The reaction Si-H* + SiCl4 → Si-SiCl3* + HCl (ligand exchange on a hydrogen-ended surface) on Si(111) with all top-layer Si atoms singly H-terminated (1.15 nm² cell) was studied in HSE06-D3(BJ)//r2SCAN+rVV10 with a CCSD(T) cluster correction (remark: not checked against measurements), where its energy change on reactant adsorption (adsorbed minus separated) equals -0.36 eV, its reaction energy after byproduct desorption, relative to the separated reactants equals 0.39 eV, its ΔE (separated reactants → adsorbed products, before desorption) equals 0.19 eV and its volatile by-product desorption energy equals 0.20 eV.
Within HSE06-D3(BJ)//r2SCAN+rVV10, the etch step (*O)3Si(OH) + HCOOH(g) → (*O)2Si(OCHO)(OH) + *OH (HCOOH breaking the Si-O back bond) on (101)-oriented α-cristobalite SiO2 with 4.9 single surface silanol groups per square nanometer (1.63 nm² cell) (remark: not checked against measurements) is found to have an energy change on adsorption of the intact reactant (negative if bound) of -0.83 eV, a reaction energy from separated reactants to product of 0.71 eV and a relative energy of the product at the best site found (separated reactants as zero) of -0.10 eV.